monoclinic ZrO2 in P21/c, Cu on Zr's site, charge -3, atom: Zr with 7 O at 1.95 to 2.32 Å, 4.1 Å from the defect; r2SCAN; Bader charge of Zr (ground state): 2.63 e; change in the Bader charge of Zr (from the perfect crystal): -0.04 e